Calculated properties

Within r2SCAN+rVV10, tetrakis(dimethylamido)hafnium adsorbed on a full inhibitor layer of methoxytrimethylsilane (bound by SiMe3(OMe) → SiC4H11O* + ½ H2; 2.7 per nm²), less one molecule per cell, on clean W(110) surface (1.48 nm² cell) (remark: not checked against measurements) is found to have a non-dissociative adsorption energy (negative if bound) of -1.11 eV.
Tricarbonyl(trimethylenemethane)ruthenium adsorbed on a full inhibitor layer of butylphosphonic acid (bound by BuPO3H2 + OH* → PC4H10O3* + H2O; 3.4 per nm²) on amorphous SiO2 with 4.1 OH per nm² (1.45 nm² cell) was studied in HSE06-D3(BJ)//r2SCAN+rVV10 (remark: not checked against measurements; one patch of a glass that a learned potential made; the slab has a lower form), where its non-dissociative adsorption energy (negative if bound) equals -0.75 eV.
Within optB88-vdW//r2SCAN+rVV10, tetrakis(dimethylamido)hafnium adsorbed on a full inhibitor layer of bis(dimethylamino)dimethylsilane (bound by SiMe2(NMe2)2 → SiC6H17N2* + ½ H2; 1.9 per nm²), less one molecule per cell, on clean Ru(0001) surface (1.57 nm² cell) (remark: not checked against measurements) is found to have a non-dissociative adsorption energy (negative if bound) of -1.35 eV.
Within optB88-vdW//r2SCAN+rVV10, bis(cyclopentadienyl)ruthenium adsorbed on a full inhibitor layer of acetic acid (bound by AcOH + NH2* → C2H3O2* + NH3; 4.3 per nm²) on amorphous Si3N4 with 4.3 NH2 and 4.3 NH per nm² (1.16 nm² cell) (remark: not checked against measurements; one patch of a glass that a learned potential made; the slab has a lower form) is found to have a non-dissociative adsorption energy (negative if bound) of -0.94 eV.
Within optB88-vdW//r2SCAN+rVV10, RuO4 adsorbed on a full inhibitor layer of HCOOH (bound by HCOOH → CHO2* + ½ H2; 6.7 per nm²), less one molecule per cell, on clean Cu(111) surface (1.48 nm² cell) (remark: not checked against measurements) is found to have a non-dissociative adsorption energy (negative if bound) of -1.91 eV.
Within optB88-vdW//r2SCAN+rVV10, methanethiol adsorbed on bare Mo(110) (1.12 nm² cell) (remark: not checked against measurements) is found to have a non-dissociative adsorption energy (negative if bound) of -1.57 eV.
Within optB88-vdW//r2SCAN+rVV10, (dimethylamino)trimethylsilane adsorbed on TiN (100), bare (1.16 nm² cell) (remark: not checked against measurements) is found to have a non-dissociative adsorption energy (negative if bound) of -1.16 eV.
Within HSE06-D3(BJ)//r2SCAN+rVV10, HfCl4 adsorbed on a full inhibitor layer of acetic acid (bound by AcOH + OH* → C2H3O2* + H2O; 5.4 per nm²) on OH-terminated amorphous Al$_{2}$O$_{3}$ (7.2 OH nm⁻²) (1.11 nm² cell) (remark: not checked against measurements; includes a rearrangement of the surface; one patch of a glass that a learned potential made; the reference layer relaxed to a lower form; the slab has a lower form) is found to have a non-dissociative adsorption energy (negative if bound) of -1.84 eV.
Within HSE06-D3(BJ)//r2SCAN+rVV10, HfI4 adsorbed on a full inhibitor layer of (dimethylamino)trimethylsilane (bound by SiMe3(NMe2) + H* → SiC3H9* + C2H7N; 2.5 per nm²) on OH-terminated amorphous HfO$_{2}$ (6.7 OH nm⁻²) (1.19 nm² cell) (remark: not checked against measurements; one patch of a glass that a learned potential made) is found to have a non-dissociative adsorption energy (negative if bound) of -1.57 eV.
B2H6 adsorbed on Cl-passivated Si(100)-2×1 with each dimer atom bonded to one Cl (1.18 nm² cell) was studied in optB88-vdW//r2SCAN+rVV10 (remark: not checked against measurements), where its non-dissociative adsorption energy (negative if bound) equals -0.25 eV.
Within r2SCAN+rVV10, tris(acetylacetonato)ruthenium adsorbed on amorphous WO$_{3}$ with 4.1 OH/nm² (model of the native oxide on W) (1.46 nm² cell) (remark: not checked against measurements; one patch of a glass that a learned potential made) is found to have a non-dissociative adsorption energy (negative if bound) of -1.48 eV.
(cyclopentadienyl)tris(dimethylamido)hafnium adsorbed on amorphous MoO$_{3}$ with an OH density of 4.1 nm⁻², as a model of native Mo oxide (1.46 nm² cell) was studied in rev-vdW-DF2//r2SCAN+rVV10 (remark: not checked against measurements; an electron probably moves on adsorption; one patch of a glass that a learned potential made), where its non-dissociative adsorption energy (negative if bound) equals -1.11 eV.